Calculations on Cd4TlBiAs4 (201) (P2/m) with r2SCAN yield an ionization potential (IP) of 4.40 eV.

Calculations on the (100) surface of BaZrF6 (Fm-3m) with r2SCAN yield an ionization potential (IP) of 9.30 eV.